First-principles data

| compound | space group | system | theory | remark | result |
|---|---|---|---|---|---|
| reduced-density amorphous InGaZnO$_4$ (ρ = 4.75 g cm⁻³) | - | O atom (neighbours Ga at 1.84 Å (which has 5 O), Zn at 1.88 Å (4 O), In at 2.09 Å (5 O); 2.75 Å from the defect) at interstitial H (charge -1; as H on metal; nearest metals In at 1.9 Å, In at 1.9 Å, Ga at 3.2 Å, Ga at 3.2 Å and Zn at 3.3 Å) | HSE06 ΔSCF on r2SCAN geometries | not checked against measurements; a learned potential made the glass; usually not the lowest form at this charge; includes a lasting rearrangement of the glass; without the cell's charged background, about 0.2 eV higher per unit of positive charge | O 1s core-level shift (CLS) from the mean O binding energy in the pristine film -0.81 eV |
| α-quartz silica | P3$_2$21 | O–S defect pair (O$_\text{i}$–S$_\text{O}$), charge -2, atom: O with 2 Si at 1.59 to 1.74 Å, part of the defect | r2SCAN ΔSCF | such values missed their lab check | O 1s core-level shift relative to the perfect crystal -3.31 eV; initial-state term of ΔE$_B$(O 1s) (defective minus perfect crystal) -3.07 eV; final-state contribution to the O 1s core-level shift relative to the perfect crystal -0.24 eV |